DFT results

r²SCAN+rVV10 predicts that SrHgNpBr6 (P312) has a calculated direct band gap of 0.65 eV and a calculated band gap with SOC of 0.37 eV.
HSE predicts that Cs4PdGe2O7 (P-1) has a calculated direct band gap of 4.07 eV and a calculated band gap with SOC of 3.94 eV.
HSE gives Gd6UO12 (R-3) a calculated direct band gap of 3.64 eV and a calculated band gap with SOC of 3.47 eV.
HSE predicts that triclinic BiVO(PO4) (P-1) has a calculated direct band gap of 2.17 eV and a calculated band gap with SOC of 1.84 eV.